Calculated properties

[scalar-relativistic PBE0] an isolated pair of neutral Li and Be atoms, lowest electronic state found, head-on collision, by centre-of-mass energy (remark: not checked against measurements): closest-approach distance at 1 eV = 1.709 Å, closest-approach distance at 3 eV = 1.411 Å, closest-approach distance at 10 eV = 0.944 Å, closest-approach distance at 30 eV = 0.625 Å, closest-approach distance at 100 eV = 0.3981 Å, closest-approach distance at 300 eV = 0.2311 Å
[r2SCAN ΔSCF on r2SCAN+rVV10 geometries] amorphous SiO2 with a surface OH density of 4.1 nm⁻², Zr atom (in a molecule with no bond to the surface; bonded to 4 N) of intact adsorbed Zr(NEtMe)4, at a coverage of 0.69/nm² (remark: not checked against measurements; one small patch, and a learned potential made the glass; the surface is metastable, as it has a lower form; at best metastable, as a reacted form is lower; less sure for a transition metal in a compound): core-level Zr 3d5/2 binding-energy shift (relative to Zr bonded to 4 N in gaseous Zr(NEtMe)4) = 0.85 eV, initial-state part of the Zr 3d5/2 shift (relative to Zr bonded to 4 N in gaseous Zr(NEtMe)4) = 1.42 eV, final-state (screening) part of the Zr 3d5/2 shift (relative to Zr bonded to 4 N in gaseous Zr(NEtMe)4) = -0.57 eV
[r²SCAN] InGaZnO4 quenched into the amorphous state at 3 K ps⁻¹, Zn atom (neighbours O at 1.93, 1.97, 2.09 and 2.19 Å; H at 1.82 Å; nearest metal In at 2.95 Å; 1.82 Å from the defect) at interstitial H (charge -1; as H on metal; nearest metals Zn at 1.8 Å, In at 2.0 Å, In at 2.4 Å, Ga at 2.7 Å and Ga at 2.7 Å) (remark: not checked against measurements; a learned potential made the glass; usually not the lowest form at this charge; without the cell's charged background, about 0.2 eV higher per unit of positive charge; with the core hole its sign may differ): initial-state Zn 1s core-level binding energy shift relative to the Zn average in the defect-free film = 0.03 eV, Zn 1s BE shift (initial state only, same atom, defective minus pristine) = -0.11 eV
[ωB97X-D3(BJ)] gaseous Ta(OEt)5⁻, doublet, anion of: pentaethoxotantalum (remark: the ion is at best metastable): minimum center–ligand bond length r(Ta–O) = 1.961 Å, maximum centre-to-ligand Ta–O distance = 2.051 Å, minimum bond angle θ(O–Ta–O) = 87 deg, max. bond angle O-Ta-O = 176 deg
[r2SCAN+rVV10//rev-vdW-DF2] cyclo[CCH2CH2CHCHCH2CH2CH] adsorbed on Ir(111) precovered with 3.9 C per nm², 1.03 nm² cell (remark: the same calculation in rev-vdW-DF2 missed its lab check on clean surfaces; the layer rearranges into a higher form than its reference, and a lower one may exist; the search may have missed a lower arrangement of the layer): formation energy ΔEf with respect to gaseous CH4 and H2 = 7.62 eV, E_ads − E_ads(clean surface), positive if weaker = 0.79 eV
[HSE06 (relaxed in HSE06)] interstitial H in amorphous In-Ga-Zn oxide (In:Ga:Zn = 2:3:1), 174-atom sample no. 1, Fermi level at the conduction band minimum, against ½H2 (remark: a learned potential made the glass; not checked against measurements): defect formation energy at the lowest-energy site, q = +1 = -0.81 eV, formation energy of the charge -1 defect at its most stable site, with only hydrides counted in the -1 state = 0.87 eV
[PBE0-D3(BJ)] gaseous [ZnHI]2: dipole moment μ = 0.01 D, HOMO energy level = -7.83 eV, computed HOMO-LUMO energy gap = 6.62 eV, zero-point vibrational correction = 37.0 kJ/mol, standard entropy S° at 298 K = 395 J/(mol K), harmonic wavenumber of the strongest infrared band = 1934 cm^-1
[PBEsol] Hf0.5Zr0.5O2, o-phase, Pbca, antipolar, Hf16Zr16O64 SQS supercell, one configuration, matched to the polar phase's (111) plane at +3% biaxial strain, own lowest-energy orientation (remark: not checked against measurements): computed energy gap = 3.76 eV
[LC-ωPBE-D3(BJ)/SMD//B3LYP-D4] Ga–As bond oxidation in Ga(OH)2(H2O)-AsH2 (GaAs cluster model) by aqueous H2O2, microsolvated by 2 additional H2O, c(etchant) = 1 mol/L, oxidation in multiple steps (remark: this method missed its lab check; includes the metal's uptake of water; the metal may hold too few waters): reactant-complex free energy at 25 °C, referenced to the free reactants = 0.9 kJ/mol, Gibbs energy of the first transition state relative to the separated reactants (As-O forms, O-O breaks and 2 H transfers, 25 °C) = 125.4 kJ/mol, Gibbs energy of the intermediate relative to the separated reactants (with the bond whole and no new group other than water on the metal after the oxidant has split, 25 °C) = -292.0 kJ/mol, Gibbs energy of the second transition state relative to the separated reactants (Ga-O forms and Ga-As breaks, 25 °C) = -276.4 kJ/mol, G(product complex) − G(separated reactants) at 25 °C = -316.7 kJ/mol
[ωB97X-D3(BJ)] complex of Ir(CH3)Cl2 with Al(CH3)2Cl formed when IrCl3 and Al(CH3)3 exchange ligands in the gas phase, S = 1: entropy minus the summed entropies of the isolated reactants, all at 1 bar and 298 K = -188.9 J/(mol K), Ir···Al separation in the additional bonding contact between the reactants = 2.52 Å, Ir–Al Mayer BO (additional inter-reactant bond) = 0.29, Ir···C separation in the additional bonding contact between the reactants = 2.15 Å, Ir–C Mayer BO (additional inter-reactant bond) = 0.61, Cl···Al separation in the additional bonding contact between the reactants = 2.19 Å
[r2SCAN + a Boltzmann size-effect model] C15 MgCu2, monocrystalline with (110) top facet, current flow in the plane of that facet and normal to [1-10], zero surface specularity (remark: not checked against measurements; its bulk resistivity comes from a calculation that missed its lab check): line resistivity at 295 K (5 nm CD, aspect ratio 1) = 23.8 μΩ cm, line resistivity at 295 K (10 nm CD, aspect ratio 1) = 14.1 μΩ cm, line resistivity at 295 K (20 nm CD, aspect ratio 1) = 9.15 μΩ cm
[rev-vdW-DF2] O adatom on freestanding monolayer 1T-ZrSe2 (remark: the same atoms are lower as another defect; a lower state was found; not checked against measurements): neutral defect formation energy referenced to O2 gas = 0.82 eV
[RPBE//rev-vdW-DF2] reaction Cu(iPr-amd)* → Cu* + iPr-amd* on Cu(111), iPr-amd: N,N'-diisopropylacetamidinate (remark: this method puts whole depositions too far uphill): ΔEr (each adsorbed species calculated separately) = 0.36 eV
[transition-state theory on HSE06-D3(BJ)//r2SCAN+rVV10] a-WO3 surface (4.1 OH nm⁻²) representing the native oxide of tungsten, reaction [C5H13O2Si]* + Ru(tmm)(CO)3 → [C5H13O2Si]Ru(tmm)(CO)2* + CO (Ru(tmm)(CO)3 = tricarbonyl(trimethylenemethane)ruthenium) at a full inhibitor layer of trimethoxy(propyl)silane (bound by Si(nPr)(OMe)3 + H* → SiC5H13O2* + CH4O; 2.0 per nm²), less one molecule per cell,, surface cell area 1.46 nm², p = 10 Pa (remark: not checked against measurements; an unconfirmed saddle; one patch of a glass that a learned potential made; with estimated vibrations): log10 of the surface reaction rate constant relative to the adsorbed state, k in s⁻¹, T = 250 °C = -6.3
[r2SCAN ΔSCF on r2SCAN+rVV10 geometries] H:Si0.5Ge0.5(100)-(2×1) with both atoms of every dimer singly H-terminated, C atom (in C5H13AlO; bonded to 3 H and C; one of 2 alike) of reacted AlMe2(OiPr) (inserted into a surface Ge-Si bond), at a coverage of 0.82/nm² (remark: not checked against measurements; one random arrangement of the alloy; other products may be lower): C 1s XPS chemical shift vs. C bonded to 3 H and one C in gaseous Me2Al(OiPr) = -0.36 eV, initial-state part of the C 1s shift (relative to C bonded to 3 H and C in gaseous AlMe2(OiPr)) = 1.08 eV, final-state (screening) part of the C 1s shift (relative to C bonded to 3 H and C in gaseous AlMe2(OiPr)) = -1.44 eV
[RPBE//rev-vdW-DF2] RhCl(ads) → Rh(ads) + Cl(ads) on mixed Al/Rh-terminated RhAl(110): energy barrier for the surface reaction from the adsorbed initial state = 0.12 eV
[scalar-relativistic CCSD(T)] Br + Pd system (two neutral atoms in free space), lowest state found, E(AB) − E(A) − E(B) (remark: not checked against measurements): interaction energy ΔE_int at 1.1 Å = 110.9 eV, interaction energy ΔE_int at 1.2 Å = 68.91 eV, interaction energy ΔE_int at 1.3 Å = 42.77 eV, interaction energy ΔE_int at 1.4 Å = 26.30 eV, interaction energy ΔE_int at 1.5 Å = 15.72 eV, interaction energy ΔE_int at 1.6 Å = 8.883 eV
[r2SCAN ΔSCF] a-In–Ga–Zn–O with cation ratio In:Ga:Zn = 5:1:6, O atom (of a hydroxyl; neighbours Zn at 2.03 Å (which has 4 O), Ga at 2.08 Å (5 O), In at 2.51 Å (5 O); H at 0.978 Å; 0.98 Å from the defect) at interstitial H (charge -1; as a hydroxyl; nearest metals Zn at 2.4 Å, Ga at 2.5 Å, Zn at 2.6 Å, In at 2.8 Å and In at 3.0 Å) (remark: a learned potential made the glass; it may ionize in a larger cell; metals trap two of the electrons, and in HSE06 such forms are almost never as stable as charge +1; without the cell's charged background, about 0.2 eV higher per unit of positive charge): O 1s binding energy relative to the average for oxygen in the defect-free film = 1.23 eV
[r2SCAN+rVV10] bare Mo(110) surface, reaction C5H13O2Si* → C3H7* + C2H6O2Si* at a full inhibitor layer of trimethoxy(propyl)silane (bound by Si(nPr)(OMe)3 → SiC5H13O2* + CH2O* + ½ H2; 2.0 per nm²), A = 1.54 nm² per cell (remark: this method missed its lab check on layers' densities and losses; a higher saddle may lie on the way): barrier height = 0.88 eV
[r2SCAN + a Boltzmann size-effect model] Pt7Cu (Fm-3m), averaged over orientations, single crystal with fully diffuse surfaces (remark: not checked against measurements; its bulk resistivity comes from a calculation that missed its lab check): line resistivity at 295 K (5 nm CD, aspect ratio 1) = 20.6 μΩ cm, line resistivity at 295 K (10 nm CD, aspect ratio 1) = 15.2 μΩ cm, line resistivity at 295 K (20 nm CD, aspect ratio 1) = 12.4 μΩ cm, line resistivity at 295 K (50 nm CD, aspect ratio 1) = 10.8 μΩ cm
[HSE06 ΔSCF on r2SCAN+rVV10 geometries] amorphous HfO2 with a surface OH density of 6.7 nm⁻², C atom (in C5HF6O2; bonded to O and 2 C; one of 2 alike) of reacted hexafluoroacetylacetone (enol) (split into C5HF6O2 (on Hf) and H (on O)), at a coverage of 0.84/nm² (remark: its lab check passed, but had no case like this; one small patch, and a learned potential made the glass; other products may be lower; less sure, as electrons probably drifted into a level that the hole pulls down): carbon 1s ionisation energy referred to the adsorbate-free surface's vacuum level after calibration against a single measured line = 292.26 eV
[HSE06-D3(BJ)//r2SCAN+rVV10] HfF4(100) slab, reaction Hf* + 4 F* + 3 H2(g) → Hf vacancy + HfH3F(g) + 3 HF(g) at a top Hf atom (originally bonded to 6 F), surface area of 1.52 nm² per cell (remark: r2SCAN+rVV10 missed its lab check on which materials etch): ΔE_rxn per atom removed (overall reaction) = 9.62 eV
[r2SCAN+SOC] LiRuSn4 (#140), structure optimized with r2SCAN: ballistic conductance per unit area across the (001) plane = 0.454 ×10¹⁵ S/m², ballistic conductance per unit area across the (100) plane = 0.269 ×10¹⁵ S/m², ballistic conductance per unit area across the (110) plane = 0.263 ×10¹⁵ S/m², ballistic conductance per unit area across the (101) plane = 0.350 ×10¹⁵ S/m², ballistic conductance per unit area across the (111) plane = 0.320 ×10¹⁵ S/m²
[transition-state theory on PBE0-D3(BJ) on r2SCAN+rVV10 geometries] amorphous SiO2 network averaging 1/6 OH group per Si atom (model stoichiometry Si36O75H6), one HCl molecule (remark: not checked against measurements; the glass is a bond-switching model; may hold only below about 10^5 Pa; uncertain by an order of magnitude or more; a real film may be far more permeable; in some cells the top is approximate, as no saddle converged, or a lower path may be missing): decadic logarithm of the gas permeability coefficient in mol/(m s Pa), low-concentration limit, 25 °C, median of 5 model cells = -29.3
[ωB97M-V//ωB97X-D3(BJ)] gas-phase dissociative ionization e⁻ + RhCp(thf) → RhCp + THF⁺ + 2 e⁻, thf: tetrahydrofuran (remark: not checked against measurements): thermochemical threshold at 0 K = 9.98 eV
[r2SCAN+rVV10] single rhodium adatom on suspended monolayer HfS2 (1T polytype) without defects, adsorption minimum, periodically repeated 48-atom sheet: HOMO energy relative to the vacuum level on the atom's side = -5.77 eV, lowest unoccupied eigenvalue aligned to the electrostatic vacuum potential on the atom's side = -5.41 eV
[scalar-relativistic r2SCAN] Sc + Sn system (two neutral atoms in free space), lowest state found, E(AB) − E(A) − E(B) (remark: not checked against measurements): interaction energy ΔE_int at 0.25 Å = 10768.6 eV, interaction energy ΔE_int at 0.3 Å = 7031.1 eV, interaction energy ΔE_int at 0.35 Å = 4737.6 eV, interaction energy ΔE_int at 0.4 Å = 3323.2 eV, interaction energy ΔE_int at 0.45 Å = 2409.0 eV, interaction energy ΔE_int at 0.5 Å = 1798.0 eV
[r²SCAN] amorphous In-Zn oxide (In:Zn = 1:1), O atom (neighbours Zn at 2.00 Å (which has 4 O), Zn at 2.03 Å (4 O), Zn at 2.07 Å (4 O), In at 2.21 Å (6 O); 3.42 Å from the defect) at an O vacancy holding one H (charge +1; as H on metal; the missing O was bonded to 1 In and 3 Zn; nearest metals Zn at 1.9 Å, In at 1.9 Å, Zn at 2.1 Å, Zn at 2.6 Å and Zn at 3.3 Å) (remark: such values missed their lab check; a learned potential made the glass): electric quadrupole coupling constant C_Q of the O-17 nucleus = 2.81 MHz, EFG asymmetry parameter η = 0.65
[RPBE ΔSCF on r2SCAN+rVV10 geometries] bare CoSi2(111), ending in a Si-Co-Si trilayer, F atom (bonded to C) of intact adsorbed CF, coverage 0.91 per nm² (remark: its lab check passed, but had no case like this; at best metastable, as a reacted form is lower; a bond of the surface opens): F 1s binding energy (referenced to the Fermi level, calibrated to one measured line) = 684.88 eV
[r2SCAN+rVV10] polar orthorhombic (Pca21) ZrO2 with Sc on 6.25% of the cation sites and compensating vacancies on 1.56% of the O sites, (001) film at -1% biaxial strain, one quasi-random Zr30Sc2O63 cell, uniform polarization reversal with oxygen crossing the cation planes, through Pbcm: average relative displacement of anions and cations on polarization reversal = 0.703 Å, average dynamical charge per anion along the switching path = -1.98 e
[ωB97M-V//ωB97X-D3(BJ)] gas-phase dissociative ionization e⁻ + Si(iPr)4 → Si(iPr)3 + iPr⁺ + 2 e⁻ (remark: not checked against measurements): thermochemical threshold at 0 K = 10.82 eV
[r2SCAN with half a core hole] a-In–Ga–Zn–O with cation ratio In:Ga:Zn = 1:1:4, mean spectrum of 8 random O atoms, sample 1, generated by quenching, no defect introduced, smeared by 1 eV, energy axis anchored to the peak position measured for ZnO (remark: not checked against measurements; a learned potential made the glass): cross-section at the top of the only O K-edge NEXAFS peak = 0.99 Mb